Calculated properties

According to optB88-vdW//rev-vdW-DF2, the reaction iPr-amd* → CH3CH(CH3)NC(CH3)NC(CH3)CH3* + H* on Cu(111) (iPr-amd: N,N'-diisopropylacetamidinate) (remark: not checked against measurements) has a reaction energy (each species adsorbed separately) of 0.74 eV. At the HSE06+D3(BJ)//r2SCAN+rVV10 level, Au_2/α-cristobalite SiO₂(101), F coverage 4.9 per nm² (without surface reaction) (remark: the same calculation in r2SCAN+rVV10 missed its lab check) shows an energy of the heaped or upright form less the flat-lying form of -0.06 eV. According to r2SCAN meta-GGA, a Ga atom (neighbours O at 1.81, 1.86, 1.91 and 1.92 Å; nearest metal Ga at 2.78 Å; 2.18 Å from the defect) at an O vacancy (charge +2; the missing O was bonded to 3 Ga; nearest metals Ga at 2.2 Å, Ga at 2.2 Å, Ga at 2.8 Å, Ga at 3.3 Å and Zn at 3.4 Å) in amorphous ternary oxide containing gallium and zinc in a mole ratio of 2 to 1 (remark: not checked against measurements; a learned potential made the glass; includes a lasting rearrangement of the glass; without the cell's charged background, about 0.2 eV higher per unit of positive charge; with the core hole its sign may differ) has an initial-state Ga 1s binding-energy shift (relative to its element's mean in the defect-free film) of 0.70 eV and an initial-state Ga 1s binding-energy shift (relative to the same atom without the defect) of 0.74 eV. According to LAK on r2SCAN geometries, an O atom (bonded to 1 Ga and 3 Zn; 2.84 Å from the defect) at an O vacancy (charge 0; the missing O was bonded to 2 In, 1 Ga and 1 Zn; nearest metals Ga at 1.5 Å, In at 1.9 Å, Zn at 2.0 Å, In at 2.6 Å and Ga at 3.0 Å) in amorphous In-Ga-Zn oxide (In:Ga:Zn = 3:1:2) (remark: such values missed their lab check; a learned potential made the glass) has a quadrupole coupling C_Q of ¹⁷O of -3.09 MHz. At the HSE06 on r2SCAN geometries level, the nearest metal to an H on metal at an O vacancy holding one H (charge -1; with two electrons trapped on metals) in amorphous indium gallium zinc oxide with an atomic ratio of In:Ga:Zn = 2:1:1 (remark: such values missed their lab check; a learned potential made the glass; most sites may ionize in a larger cell; some sites aren't minima in HSE06; some sites include a lasting rearrangement of the glass; most sites are probably less stable than at charge +1) shows a size of the quadrupole coupling C_Q of ⁷¹Ga (mean over 6 sites where that is Ga) of 21.7 MHz, a size of the quadrupole coupling C_Q of ⁷¹Ga (lowest of 6 sites where that is Ga) of 14.2 MHz, a size of the quadrupole coupling C_Q of ⁷¹Ga (highest of 6 sites where that is Ga) of 28.9 MHz and a scatter (1σ) of the size of the quadrupole coupling C_Q of ⁷¹Ga (over 6 sites where that is Ga) of 5.9 MHz. At the HSE06 on r2SCAN geometries level, an O atom (neighbours Ga at 1.82 Å (which has 4 O), Zn at 1.90 Å (4 O), Zn at 1.92 Å (3 O); 2.51 Å from the defect) at an O vacancy holding two H (charge +1; as two H on metals; the missing O was bonded to 3 In and 1 Zn; nearest metals Zn at 1.7 Å, In at 2.3 Å, In at 2.3 Å, In at 2.5 Å and Zn at 3.0 Å) in amorphous InGaZnO4 (remark: a learned potential made the glass; the structure isn't a minimum in HSE06; this form is never the stable one in HSE06) shows an isotropic ¹⁷O hyperfine coupling of -27.5 MHz, a principal ¹⁷O hyperfine value (smallest in size) of -18.1 MHz, a principal ¹⁷O hyperfine value (middle in size) of -18.4 MHz and a principal ¹⁷O hyperfine value (largest in size) of -46.1 MHz. At the rev-vdW-DF2 level, O adlayer on the Ir(211) surface (supercell area of 1.09 nm²) shows a work function (7.3 per nm²) of 6.81 eV, a mean Bader charge per adsorbate (7.3 per nm²) of -0.69 e, a work function (9.1 per nm²) of 6.91 eV, a mean Bader charge per adsorbate (9.1 per nm²) of -0.69 e, a work function (11.0 per nm²) of 6.22 eV and a mean Bader charge per adsorbate (11.0 per nm²) of -0.72 e. According to r2SCAN + T-matrix and Boltzmann transport, interstitial H in zinc-blende aluminum arsenide (1×10²⁰ cm⁻³ of defects in the +1 charge state, neglecting phonon-carrier scattering) (remark: this method missed its lab check on dopants that give free carriers; the defect's scattering is probably a little low; rough, as an atom is too loosely held to be harmonic) has a lattice thermal conductivity at 200 K of 46.8 W/(m K), a lattice thermal conductivity at 400 K of 28.7 W/(m K) and a lattice thermal conductivity at 600 K of 21.0 W/(m K). At the optB88-vdW//rev-vdW-DF2 level, the reaction CH2CHNH2* → CH2CHNH* + H* on Al/Ni-terminated NiAl(110) (remark: the same calculation in rev-vdW-DF2 missed its lab check) shows an activation barrier from the adsorbed reactant of 0.88 eV and an energy of the transition state relative to the gas-phase reactant of 0.08 eV. According to r2SCAN meta-GGA, a Ga atom (neighbours O at 1.93, 1.94, 1.98 and 1.98 Å; H at 1.74 Å; nearest metal In at 3.12 Å; 1.58 Å from the defect) at an O vacancy holding one H (charge +1; as H on metal; the missing O was bonded to 2 In and 1 Ga; nearest metals Ga at 1.6 Å, In at 2.2 Å, In at 2.6 Å, In at 3.2 Å and In at 3.6 Å) in amorphous indium gallium zinc oxide with an atomic ratio of In:Ga:Zn = 3:1:1 (remark: such values missed their lab check; a learned potential made the glass) has a quadrupole coupling C_Q of ⁷¹Ga of 12.7 MHz and a field-gradient asymmetry η of 0.41. At the PBE0-D3(BJ) level, the gas-phase reaction TiCl4 + H2 → TiHCl3 + HCl (remark: not checked against measurements) shows a reaction enthalpy at 298 K of 162.8 kJ/mol and a reaction entropy at 298 K and 1 bar of 41 J/(mol K). According to r2SCAN with HSE06 band edges, Mo on Sc's site in ScAl7N8 (Cm) (an ordered alloy) (remark: less sure for a partly filled d or f shell; an unsure finite-size correction; the host's gap may be too narrow) has a transition level above valence band (+3/+2) of 1.52 eV and a transition level below conduction band (+3/+2) of 3.83 eV. At the LAK on r2SCAN geometries level, an O atom (bonded to 3 Ga; 3.70 Å from the defect) at an O vacancy (charge +2; the missing O was bonded to 2 Ga and 1 Zn; nearest metals Ga at 1.9 Å, Ga at 2.0 Å, Zn at 2.2 Å, Zn at 3.1 Å and Ga at 3.2 Å) in amorphous Ga-Zn oxide (Ga:Zn = 1:1) (remark: such values missed their lab check; a learned potential made the glass) shows a quadrupole coupling C_Q of ¹⁷O of 5.75 MHz. At the DD-RSH-CAM level, interstitial Cu in rhombohedral bismuth telluride (remark: a lower state may be missing; this method missed its lab check) shows a highest stable charge of 1 e and a lowest stable charge of 0.00 e. At the HSE06 on r2SCAN+rVV10 geometries level, a freestanding (001)-oriented HfO₂ thin film 6 cation layers thick, cut from the ferroelectric orthorhombic Pca2_1 phase (1 by 2 cell, polar axis c, positive face takes up 2 OH⁻ and negative face an equal number of H⁺ per 52 Å² cell) (remark: not checked against measurements) shows a surface energy (mean of both faces, relative to the crystal and free H2O at 0 K) of 1.18 J/m2, an energy relative to the bulk monoclinic (P21/c) phase and free H2O at 0 K of 394.8 meV per cation and an energy of the crystal that it was cut from relative to the bulk monoclinic (P21/c) phase of 72.4 meV per cation. According to PBE0-D3(BJ)//ωB97X-D3(BJ), the gas-phase reaction Hf(CH3O)3Cp + Si(NH2)4 → Hf(NHSi(NH2)3)(CH3O)3 + CpH (second reactant: a molecular model of an amino group; surface modeled: silicon nitride) (remark: not checked against measurements; the new group bends back onto the metal, which a surface may not allow) has a reaction enthalpy at 298 K of 31.0 kJ/mol. At the HSE06 hybrid DFT level, interstitial Si in c-boron arsenide (defect charge of +2) (remark: from a small supercell, whose images affect the defect strongly) shows an on-site force constant of Si (in any direction) of 12.9 eV/Å². At the RPBE//rev-vdW-DF2 level, the reaction SiH2* → SiH* + H* on Si-terminated tetragonal WSi2(112) (remark: not checked against measurements) shows a reaction energy (each species adsorbed separately) of -0.22 eV. According to r2SCAN + T-matrix and Boltzmann transport, Cl on O's site in MgO (Fm-3m) (charge +1, no free-carrier scattering, 1e20 defects/cm³) (remark: this method missed its lab check on dopants that give free carriers; the defect's scattering is probably a little low) has a reduction of the lattice thermal conductivity at 300 K of 19 % and an added thermal resistivity at 300 K of 4.4 m K/kW. At the RPBE level, a single Ru adatom on Ru(0001) under 3% of biaxial compression (remark: the same calculation in r2SCAN+rVV10 missed its lab check on metal adatoms; functionals disagree on its spin) shows an adsorption energy from the free atom (negative if bound) of -4.568 eV. At the one-shot HSE06 on r2SCAN+rVV10 orbitals and geometries level, an antipolar Pbca Hf₀.₅Zr₀.₅O₂ (100) slab in vacuum (6 cation layers) (uncapped, strained +1.5% along both in-plane axes, Hf and Zr each occupying every other cation plane, face indexed on a 10.0 × 5.2 × 5.1 Å lattice) (remark: this method missed its lab check; the k-mesh can miss a band edge) shows an ionisation energy (from the bulk band edge, mean of both faces) of 8.69 eV. At the r2SCAN meta-GGA level, an O atom (bonded to 2 Ga and 1 Zn; 3.46 Å from the defect) at interstitial H (charge -1; as H on metal; nearest metals Zn at 1.8 Å, In at 1.8 Å, Ga at 2.6 Å, Zn at 2.9 Å and Zn at 3.0 Å) in amorphous indium gallium zinc oxide with an atomic ratio of In:Ga:Zn = 1:3:2 (remark: not checked against measurements; a learned potential made the glass; usually not the lowest form at this charge; without the cell's charged background, about 0.2 eV higher per unit of positive charge; with the core hole its sign may differ) shows an initial-state O 1s binding-energy shift (relative to its element's mean in the defect-free film) of -0.57 eV and an initial-state O 1s binding-energy shift (relative to the same atom without the defect) of -0.01 eV. At the r2SCAN+rVV10 level, the reaction CH3* + H* → CH4(g) (recombinative desorption) at two neighbouring top atoms (Ge-CH3 and Ge-H) on otherwise hydrogen-covered silicon (111) surface (1.15 nm² supercell) (remark: not checked against measurements; a state with two lone dangling bonds may have a lower, spin-polarized form) shows a reaction energy (to the separated products) of 1.42 eV, a reaction energy (to the adsorbed products, before desorption) of 1.33 eV and a desorption energy of the gaseous product of 0.10 eV. According to rev-vdW-DF2 on r2SCAN+rVV10 geometries, one He atom in amorphous Si3N4 (at one cell's lowest site, centred 2.45 Å from the nearest atom of the undisturbed glass, closest contact He to N 2.49 Å) (remark: not checked against measurements; a learned potential made the glass) has a solution energy (from the free gas, negative if bound) of 0.22 eV. According to rev-vdW-DF2, Ir(C₂H₄)₂ on the Si-terminated IrSi(011) surface (axes b < a < c) has a net Bader charge on the adsorbate of -0.40 e, a work function change on adsorption (one adsorbate per 1.57 nm²) of -0.36 eV and a highest harmonic wavenumber of the adsorbate of 3113 cm-1. At the HSE06 on r2SCAN geometries level, an O atom (bonded to 3 In and 1 Zn; 3.24 Å from the defect) at interstitial H (charge -1; as H on metal; nearest metals In at 1.8 Å, In at 2.1 Å, Ga at 2.9 Å, In at 3.6 Å and In at 3.7 Å) in amorphous indium gallium zinc oxide with an atomic ratio of In:Ga:Zn = 10:1:1 (remark: such values missed their lab check; a learned potential made the glass; usually not the lowest form at this charge) shows a quadrupole coupling C_Q of ¹⁷O of 3.14 MHz. According to HSE06 hybrid DFT, a C vacancy near the SiO₂-covered polar faces of 4H-SiC (4H-SiC(0001)/SiO₂, Si face, interface 1, 6.4 Å inside the SiC, site coordination 4 Si) (remark: one site in one model; this method missed its lab check; includes rebonding) has a vertical level above valence band of 4H-SiC (charge 0 to -1) of 3.26 eV, a relaxation energy after the vertical transition (charge 0 to -1) of 0.56 eV, a vertical level above valence band of 4H-SiC (charge -1 to 0) of 1.98 eV, a relaxation energy after the vertical transition (charge -1 to 0) of 0.72 eV and a mass-weighted displacement ΔQ between the charge states (0/-1) of 2.2 amu^½ Å. At the rev-vdW-DF2 level, the band of the bend of CH bonded to C and Si (the highest in wavenumber of 3 such; one mode per cell) at the reacting site after the step C2H2(g) → C2H2* (at the two atoms of one dimer (bare Si and bare Si)) on otherwise H-covered Si(001)-2×1 (2.4 nm² cell) (remark: the product may have lower forms) shows a harmonic wavenumber of 1210 cm-1. According to ωB97M-V//ωB97X-D3(BJ), elimination of a neutral N atom from gaseous N(OH)⁻ to form OH⁻ (remark: not checked against measurements; more diffuse functions might bind the anion more; the ion is at best metastable) has a dissociation energy at 0 K of 1.27 eV. According to RPBE, a lattice vacancy in body-centered cubic niobium (remark: the same calculation in PBEsol missed its lab check) has a relaxation volume of -8.1 Å³, a slope of the formation energy with tensile biaxial strain in the (110) plane of 43 meV/% and a slope of the formation energy with tensile strain under uniaxial stress along [100] of 25 meV/%. According to PBE0-D3(BJ), gaseous Co(tfac)3 (tfac: trifluoroacetylacetonato) has a dipole moment of 3.73 D, a HOMO energy of -7.25 eV, a calculated HOMO-LUMO gap of 5.09 eV, a zero-point energy of 720.7 kJ/mol, a standard entropy at 298 K of 813 J/(mol K) and a harmonic wavenumber of the strongest infrared band of 1681 cm-1. According to r2SCAN+rVV10 on rev-vdW-DF2 geometries, an ordered monolayer of the phosphonic acid C12H27O3P (R-PO(OH)2 → RPO3* + H2, R = dodecyl) on (110) face of bare tantalum (grafting density 4.35 molecules/nm², 1 per simulation cell) (remark: this kind of calculation missed its lab check; such changes were mostly too negative) has a change in work function on coating of -2.36 eV.